Simulation summary

Within r²SCAN, a substitutional Ge impurity at the N site in wurtzite GaN (μ_tot(q = +4) = 1 μB, μ_tot(q = +3) = 2 μB, q = +4 in a metastable atomic configuration) (remark: it has rearranged away from the named sites; one charge is never the lowest (negative U); the same atoms are lower as another defect; the spin is unsure; a lower electronic state was found; one charge would lose its carrier to a band; such energies were too low in their lab check) is found to have a vertical emission energy if radiative (electron capture at charge +4) of 0.92 eV and a vertical photoionization energy (hole release from charge +4) of 1.45 eV. Within HISS, a substitutional Te impurity at the O site in baddeleyite-type HfO2 (3-coordinate O site, mean O–Hf bond length 2.08 Å, spin-only moments 1 μB (charge +3) and 0 μB (charge +2), charge +3 in a higher-lying local minimum) (remark: it has rearranged away from the named sites; one charge is never the lowest (negative U); such values missed their lab check) is found to have a vertical emission energy if radiative (electron capture at charge +3) of 3.11 eV and a vertical photoionization energy (electron release from charge +2) of 5.26 eV. Ni at a substitutional site in diamond-cubic Ge [Fd-3m] (total magnetic moment 1 μB for q = -1 and 2 μB for q = -2) was studied in HISS (remark: the spin is unsure; such values missed their lab check), where its vertical emission energy if radiative (electron capture at charge -1) equals 0.57 eV, its vertical photoionization energy (electron release from charge -2) equals 0.74 eV, its vertical emission energy if radiative (hole capture at charge -2) equals 0.32 eV and its vertical photoionization energy (hole release from charge -1) equals 0.49 eV. Within DD-r²SCAN, a substitutional Rh impurity at the Zr site in monoclinic ZrO2 [P2_1/c] (μ_tot(q = -4) = 1 μB, μ_tot(q = -5) = 0 μB, q = -4 in a metastable atomic configuration) (remark: one charge is never the lowest (negative U); it has rearranged away from the named sites; a lower electronic state was found; the host also self-traps holes; such values missed their lab check) is found to have a vertical emission energy if radiative (hole capture at charge -5) of 3.89 eV. Within DD-r²SCAN, Hg on Si's site in zinc-blende SiGe [F-43m] (an ordered alloy, net spin 1 μB at charge -1 and 0 μB at charge -2) (remark: such values missed their lab check) is found to have a vertical emission energy if radiative (electron capture at charge -1) of 0.35 eV, a vertical photoionization energy (electron release from charge -2) of 0.56 eV, a vertical emission energy if radiative (hole capture at charge -2) of 0.54 eV and a vertical photoionization energy (hole release from charge -1) of 0.75 eV. Within HISS, Ta on Si's site in beta-Si3N4 [P63/m] (net spin 0 μB at charge +1 and 1 μB at charge 0) (remark: such values missed their lab check) is found to have a vertical emission energy if radiative (electron capture at charge +1) of 2.36 eV, a vertical photoionization energy (electron release from charge 0) of 3.92 eV, a vertical emission energy if radiative (hole capture at charge 0) of 2.70 eV and a vertical photoionization energy (hole release from charge +1) of 4.27 eV. A missing O atom in cubic Y2O3 [Ia-3] (total magnetic moment 1 μB for q = +1 and 0 μB for q = 0) was studied in r²SCAN (remark: the host also self-traps holes; such energies were too low in their lab check), where its vertical emission energy if radiative (hole capture at charge 0) equals 2.74 eV and its vertical photoionization energy (hole release from charge +1) equals 4.17 eV. Se on O's site in α-Al2O3 [R-3c] (net spin 1 μB at charge +5 and 0 μB at charge +4) was studied in HISS (remark: it has rearranged away from the named sites; an unsure charge correction; such values missed their lab check), where its vertical emission energy if radiative (electron capture at charge +5) equals 6.45 eV, its vertical photoionization energy (electron release from charge +4) equals 9.25 eV, its vertical emission energy if radiative (hole capture at charge +4) equals 0.20 eV and its vertical photoionization energy (hole release from charge +5) equals 3.00 eV.